Formula, Symmetry, Case, Functional, Remark, Result
Nb2CuZn3, P63/mmc, "(10-10) surface, 13.0 Å film", GGA-PBEsol, -, DOS within ~0.2 eV of EF 0.705 states/eV per atom
Sc₂Rh₆B, #225, -, HSEsol, -, DOS within ~0.2 eV of EF 0.469 states/eV per atom
PdNiSn, -, "(010) surface slab, ca. 9 Å thick, in the ordered crystal's own setting, outermost Pd sites occupied by Cu", r²SCAN, -, DOS within ~0.2 eV of EF 0.454 states/eV per atom
MgZrPdCu(110) surface, #216, 9.1 Å thin film, GGA-PBEsol, -, DOS within ~0.2 eV of EF 0.779 states/eV per atom
CaPtSi(010) surface, #14, 5.7 Å thin film, GGA-PBEsol, -, DOS within ~0.2 eV of EF 0.479 states/eV per atom
YScFe₂CGe₂(010) surface, #8, 7.7 Å thin film, HSE, -, DOS within ~0.2 eV of EF 0.327 states/eV per atom; spin polarization near the Fermi level 25.84 %; highest spin magnetic moment among all atomic sites 2.230 μ_B
Sr₂Ni₃(112̄0) surface, #164, 8.1 Å thin film, SG4, -, DOS within ~0.2 eV of EF 1.218 states/eV per atom
MnFe₂Pt₂Ni(110) surface, #123, 3.8 Å thin film, r²SCAN, not the ground state, DOS within ~0.2 eV of EF 0.669 states/eV per atom; spin polarization near the Fermi level -50.43 %; highest spin magnetic moment among all atomic sites 4.183 μ_B
NbCoAl(100) surface, #62, 9.0 Å thin film, r2SCAN+rVV10, -, DOS within ~0.2 eV of EF 0.822 states/eV per atom
Y₃Au₄Ga₂(001) surface, #12, 7.7 Å thin film, r²SCAN, -, DOS within ~0.2 eV of EF 0.686 states/eV per atom
Nb₅Se₄, #87, -, MS0, -, DOS within ~0.2 eV of EF 0.501 states/eV per atom
ZrMo₄(100) surface, #87, 3.6 Å thin film, r2SCAN+rVV10, -, DOS within ~0.2 eV of EF 1.043 states/eV per atom